Simulation summary

Within PBE0-D3(BJ), the gas-phase reaction PH2(NHMe) → PH2 + NHMe (remark: not checked against measurements) is found to have a bond dissociation enthalpy, ΔH_298 of 291.3 kJ/mol and a reaction entropy at 298 K and 1 bar of 164 J/(mol K). An O atom (bonded to 3 Ga at 1.84 to 1.99 Å) in amorphous Ga2O3 (defect-free, quenched sample 4) was studied in r²SCAN (remark: such values missed their lab check; a learned potential made the glass), where its ¹⁷O QCC (C_Q) equals 5.25 MHz and its ηQ equals 0.46. Within RPBE + Boltzmann transport with electron-phonon scattering, L12 TaIr3 (space group Pm-3m, #221) (remark: the same calculation in r2SCAN missed its lab check on Hall coefficients for a constant mean free path) is found to have an ordinary RH at 295 K (low-field limit, negative if electron-like) of 4.61 ×10⁻¹⁰ m³/C and a phonon-limited μH(295 K) of 52 cm² V⁻¹ s⁻¹. oxygen vacancy (V_O) close to the interface between amorphous Al2O3 and amorphous In3GaZn2O8 (2.2 Å into the amorphous Al2O3 from interface 1, total charge +2, reaction: H in the O vacancy + H on a nearby anion → the vacancy + H2) was studied in r²SCAN + transition-state theory with a kT/h prefactor (remark: one path at one site in one model; the reactants have a lower arrangement; not checked against measurements), where its log10 of the zero-point-energy-corrected forward reaction frequency in Hz (s⁻¹) at 125 °C equals 3.8 and its log10 of the zero-point-energy-corrected forward reaction frequency in Hz (s⁻¹) at 400 °C equals 7.7. Within B2GP-PLYP-D3(BJ)//ωB97X-D3(BJ), the dissociative (e,2e) reaction of gas-phase GaCl2(OCH2CF3) leading to neutral GaCl2 and structurally rearranged OCH2CF3⁺ (remark: not checked against measurements) is found to have a thermodynamic threshold energy at 0 K of 11.66 eV. Sb in place of Si at the coincidence phase boundary where Si-terminated CoSi2(111) meets Si-terminated 3C-SiC(111) (1.10 nm² of interface per solute atom, surface cell ratio 9:13, relative rotation 13.9°, residual SiC strain 1.5% / 1.5%) was studied in GGA-PBEsol (remark: not checked against measurements; an idealized interface, with no sites tried inside the SiC), where its E_seg at the most stable segregation site, relative to a substitutional site in bulk CoSi2 (negative if bound) equals -0.50 eV. Within r²SCAN, substitutional Ge on the N site in hexagonal GaN (total magnetic moment 0 μB for q = +5 and 1 μB for q = +4, metastable configuration at q = +5) (remark: it has rearranged away from the named sites; the same atoms are lower as another defect; one charge is never the lowest (negative U); an unsure charge correction; one charge would lose its carrier to a band; such energies were too low in their lab check) is found to have a vertical photoluminescence energy for electron capture at charge +5 of 2.36 eV. Within rev-vdW-DF2, CH3C(CH3)OH/W(110) (remark: this method missed its lab check) is found to have a formation energy taking CH4(g), H2O(g) and H2(g) as reference states of 1.51 eV. an In vacancy with one extra H atom near the interface between (001)-oriented bixbyite In2O3 and an amorphous Al2O3 overlayer (3.7 Å past interface 1 into the bixbyite In2O3) was studied in HISS (remark: one site in one model; not checked against measurements), where its passivation energy (negative if exothermic) referenced to molecular H2, for EF at mid-gap in bixbyite In2O3 equals -2.84 eV. an isolated pair of neutral Ge and Ru atoms (lowest electronic state found, spin-unrestricted) was studied in scalar-relativistic r²SCAN, where its ⟨S²⟩ value at R = 0.3 Å equals 1.00, its ⟨S²⟩ value at R = 0.35 Å equals 0.00, its ⟨S²⟩ value at R = 0.4 Å equals 0.00, its ⟨S²⟩ value at R = 0.45 Å equals 2.04, its ⟨S²⟩ value at R = 0.5 Å equals 2.00 and its ⟨S²⟩ value at R = 0.6 Å equals 0.00. Within DD-r²SCAN, Re on Si's site in zinc-blende SiGe (space group F-43m) (an ordered alloy, net spin 2 μB at charge +1 and 1 μB at charge 0) (remark: such values missed their lab check) is found to have a Franck–Condon energy EFC in final charge state +1, from the ground-state geometry of initial charge state 0 of 0.05 eV, a mean number of phonons emitted (Huang–Rhys factor) on relaxing in charge state +1 from the charge 0 geometry of 1.9, an effective vibrational quantum ħΩ at charge +1 along the generalized coordinate Q between charge states +1 and 0 of 25 meV, a Franck–Condon energy EFC in final charge state 0, from the ground-state geometry of initial charge state +1 of 0.05 eV, a mean number of phonons emitted (Huang–Rhys factor) on relaxing in charge state 0 from the charge +1 geometry of 2.0 and an effective vibrational quantum ħΩ at charge 0 along the generalized coordinate Q between charge states +1 and 0 of 26 meV. Within harmonic transition-state theory on rev-vdW-DF2, the reaction Ni(iPr-dad)* → Ni(CH3CH(CH2)NCHCHNCH(CH3)CH3)* + H* on Ni-terminated δ-Ni2Si(100) (axes b < a < c) (iPr-dad: 1,4-diisopropyl-1,4-diazabutadiene) (remark: this method missed its lab check on barriers) is found to have a log10 k_fwd (s⁻¹) at 200 °C of 1.5, a log10 k_fwd (s⁻¹) at 300 °C of 3.4, a log10 k_fwd (s⁻¹) at 400 °C of 4.8 and a log10 kb (s⁻¹ per site, unit coverages) at 300 °C of 9.0.